Within r2SCAN, Lu11Y5O24 (lutetium yttrium oxide) in No. 5 (remark: signs depend on the cell's orientation) is found to have an e14 component of the piezoelectric stress tensor of 0.00 C m⁻², an e16 component of the piezoelectric stress tensor of -0.02 C m⁻², an e21 component of the piezoelectric stress tensor of -0.02 C m⁻², an e22 component of the piezoelectric stress tensor of -0.01 C m⁻², an e23 component of the piezoelectric stress tensor of -0.02 C m⁻² and an e25 component of the piezoelectric stress tensor of 0.00 C m⁻².